1. SnAg2BaSe4 [I222, orthorhombic]: DFT (PBE) longest distance from Ag to its first shell of neighbours 2.565 Å
2. AgPtMo2 [Pmm2, orthorhombic], -1.2% [010] uniaxial strain: DFT-LDA longest distance from Ag to its first shell of neighbours 2.837 Å, mean transverse strain 0.314 %
3. Cu3AgCo [Imm2, orthorhombic], -1.5% [010] uniaxial strain: DFT (PBE) longest distance from Ag to its first shell of neighbours 2.760 Å, mean transverse strain 0.703 %
4. monoclinic Ag2CO3, (100) in-plane biaxial strain of +4.5%: DFT (PBEsol) longest distance from Ag to its first shell of neighbours 2.418 Å